First-principles data

* clean NiAl(110) slab, surface Ni atom (bonded to 6 Al and 3 Ni, and to C of the adsorbate; level with the adsorbate-free surface's top heavy atom; one of 2 alike) beside intact adsorbed CF, surface coverage 1.08 nm⁻²: r²SCAN+rVV10 (remark: at best metastable, as a reacted form is lower) shortest bond length Ni-Al 2.41 Å, longest bond length Ni-Al 2.63 Å, shortest bond length Ni-Ni 2.66 Å, longest bond length Ni-Ni 2.90 Å, bond length Ni-C (to the adsorbate) 1.90 Å